Calculated properties

With scalar-relativistic Hartree-Fock, we obtain for the rhenium–thallium neutral-atom pair in isolation (lowest electronic state found, unrestricted calculation) (remark: unlike r2SCAN's) a net number of unpaired spins (0.6 Å apart) of 2, a net number of unpaired spins (0.8 Å apart) of 2, a net number of unpaired spins (0.9 Å apart) of 2, a net number of unpaired spins (1.6 Å apart) of 4 and a net number of unpaired spins (1.8 Å apart) of 4.
Calculations on the rhenium–iridium neutral-atom pair in isolation (lowest electronic state found, unrestricted calculation) with scalar-relativistic Hartree-Fock (remark: unlike r2SCAN's) yield a net number of unpaired spins (1.8 Å apart) of 4 and a net number of unpaired spins (2 Å apart) of 6.
With scalar-relativistic ωB97M-V, we obtain for the hafnium–mercury neutral-atom pair in isolation (lowest electronic state found, unrestricted calculation) (remark: unlike r2SCAN's) a net number of unpaired spins (0.6 Å apart) of 0.00, a net number of unpaired spins (0.7 Å apart) of 0.00, a net number of unpaired spins (0.9 Å apart) of 2, a net number of unpaired spins (1.8 Å apart) of 2 and a net number of unpaired spins (2 Å apart) of 2.